We ran HSE06 on r2SCAN geometries on an extra Mn atom in amorphous Si3N4 (charge +1, mean over cells) (remark: not checked against measurements; a learned potential made the glass; the guest binds to a flaw of the glass in some cells; a lower path may be missing) and found that its migration barrier over 10 Å from the lowest-energy site is 3.59 eV. We ran r2SCAN on Si diffusion along the Σ3 (110) twist grain boundary in bcc Mo (remark: this method missed its lab check) and found that its Si–V pair migration energy along [11̄2] (Mo sites) is 1.39 eV, its Si–V pair migration energy along [11̄1̄] (Mo sites) is 1.39 eV, its barrier to silicon migration by an interstitial or interstitialcy mechanism along [11̄2] is 1.27 eV and its barrier to silicon migration by an interstitial or interstitialcy mechanism along [11̄1̄] is 1.74 eV. When a freestanding Hf₀.₅Zr₀.₅O₂ membrane with (100) faces and 6 cation layers, derived from the polar oIII polymorph (Pca2_1) (P ∥ c, alternating Hf/Zr planes, 2 H₂O(ads)/26 Å² on each face) is calculated with r2SCAN on r2SCAN+rVV10 geometries (remark: not checked against measurements; sensitive to the arrangement of H), the vacuum level offset ΔE_vac (positive polar face minus negative polar face) is -0.36 eV. We ran r2SCAN on a primary knock-on fluorine atom in AlF₃ (α-AlF₃, 2 Al neighbours, 176-atom supercell at 0 K, PKA direction ≈3° from [0001], 54° from the closest bond direction, impact parameter 0.8 Å with the F atom 4.1 Å ahead, single trajectory at E_PKA = 15.7 eV) (remark: not checked against measurements) and found that its E_stored (relaxed defect configuration) is 5.45 eV. When gaseous SnCl3(SMe) (name: trichloro(methanethiolato)tin) is calculated with G0W0@ωB97X-D3(BJ)//ωB97X-D3(BJ), the binding energy of occupied level 1, counted from the highest, with levels of like energy grouped is 10.1 eV. We ran LAK on r2SCAN geometries on an O atom (of a hydroxyl; neighbours Ga at 1.89 Å (which has 5 O), Zn at 1.95 Å (4 O); H at 0.985 Å; 0.99 Å from the defect) at interstitial H (charge -1; as a hydroxyl; nearest metals Zn at 2.4 Å, Zn at 2.5 Å, Ga at 2.5 Å, In at 2.8 Å and Ga at 3.0 Å) in amorphous multicomponent oxide with In, Ga and Zn cations in a mole ratio of 2:1:3 (remark: such values missed their lab check; a learned potential made the glass; metals trap two of the electrons, and in HSE06 such forms are almost never as stable as charge +1; includes a lasting rearrangement of the glass) and found that its ¹⁷O quadrupole coupling constant (C_Q) is 5.72 MHz and its electric field gradient asymmetry parameter is 0.89. When the point defect Ag_Ga in luzonite Ga₃AlAs₄ (space group P4̄3m, cubic) (ordered alloy) is calculated with r2SCAN with HSE06 band edges, the zero-phonon line (ZPL) for electron capture at q = -1 is 0.86 eV, the E_rel (e⁻ capture at q = -1) is 0.12 eV, the mean phonon energy Eph for capture of an electron by the -1 charge state is 26 meV, the lower limit on the Huang–Rhys factor for electron capture by a center of charge -1 is 4.7, the classical CC-diagram barrier to nonradiative electron trapping by a defect of charge -1 is 1.10 eV and the PL FWHM (300 K, electron capture, initial charge -1) is 0.19 eV. We ran r2SCAN+rVV10 on SiBr₄ on Si(111) terminated by one H atom per surface Si atom (molecular adsorbate, areal density 0.87 nm⁻²) and found that its adsorbate net charge from Bader analysis is 0.00 e and its vacuum level shift ΔE_vac due to adsorption is -0.04 eV. When an isolated Ta adatom at the A step of stepped Hf(0001) (square microfacet) is calculated with r2SCAN+rVV10 (remark: this method missed its lab check on barriers; functionals disagree on its spin; the slab's magnetism may be an artefact), the edge-diffusion activation barrier at the lower step edge (hop mechanism) is 0.776 eV, the step-down diffusion barrier via the hopping mechanism, relative to the upper-edge site is 2.057 eV and the push-out barrier for step descent, from the upper edge is 0.584 eV. When GaAlAs₂ in the P-4m2 structure with 6.25% substitution of Al by Si (6.8×10²⁰ cm⁻³) (non-SOC calculation, ordered alloy host at its undoped r2SCAN lattice constants, periodic neutral impurity array) is calculated with LAK on r2SCAN geometries (remark: not checked against measurements; the sampled k-points may miss some valleys), the Fermi level relative to the conduction band minimum is 0.375 eV. When a Cl atom (bonded to Al, and to Ge of the surface) of intact adsorbed AlCl3 on bare (100)-oriented germanium surface with asymmetric dimers in a primitive (2×2) pattern (surface coverage 0.78 nm⁻²) is calculated with PBEsol ΔSCF on r2SCAN+rVV10 geometries (remark: its lab check passed, but had no case like this), the binding energy Eb of the chlorine 2p3/2 level with respect to the vacuum level of the surface without adsorbates (calibrated to one measured line) is 203.94 eV. We ran r2SCAN+rVV10 on the etch reaction InF3(s) + 2 H2O(g) → InF(OH)2(g) + 2 HF(g) of bulk InF3 (space group R-3c) and found that its overall reaction energy per atom removed is 4.18 eV. When a primary knock-on tellurium atom in Sb₂Te₃ (tetradymite-type host, struck atom bonded to 3 Sb, 140-atom supercell, 0 K, lattice from r2SCAN+rVV10, kick about 3° from [0001], 53° from a neighbour bond, straight-line path 2.3 Å from the Te atom 3.8 Å ahead, one MD trajectory after a 11.9 eV recoil) is calculated with r2SCAN molecular dynamics (remark: an atom ends near the limit at which its site counts as vacant), the final number of antimony vacancies (V_Sb) is 1 and the final number of tellurium vacancies (V_Te) is 0.00. We ran r2SCAN on antipolar orthorhombic (Pbca) HfO₂ doped with 6.25 cat.% In, charge-compensated by oxygen vacancies on 1.56% of the O sites (in-plane lattice fixed to the polar phase's (001) plane at -2% biaxial strain, most stable orientation of this phase, one Hf₃₀In₂O₆₃ special quasirandom structure) (remark: not checked against measurements) and found that its energy referenced to the polar Pca21 film is -39.9 meV per formula unit. When the band of the rock of CH2 bonded to C and Si (mixed with the rock of CH3 bonded to C; rock of CH2 bonded to two C; the higher in wavenumber of 2 such; one mode per cell) at the reacting site after the step O-H* + Si(nPr)Cl3 → O-Si(nPr)Cl2* + HCl on α-Al₂O₃(0001) (hydroxylated, bridging OH: 15.3 nm⁻²) (cell area 1.4 nm²) is calculated with rev-vdW-DF2 (remark: not checked against measurements; the product may have lower forms), the infrared band strength per cell for out-of-plane polarisation is 2.5 km/mol. We ran r2SCAN+rVV10//rev-vdW-DF2 on the reaction Hf(N(CH3)2)4(g) + SiH3N(CH3)2(g) → HfSi(s) + HN(CH3)2(g) + 4 CH3NCH2(g) + 3 H2(g) (remark: this method missed its lab check, putting depositions too far uphill) and found that its reaction energy (electronic) is 5.66 eV, its reaction free energy ΔG(T = 200 °C, pi = 1 bar for each gas) is 1.20 eV, its reaction free energy ΔG(T = 300 °C, pi = 1 bar for each gas) is 0.40 eV and its reaction free energy ΔG(T = 400 °C, pi = 1 bar for each gas) is -0.40 eV.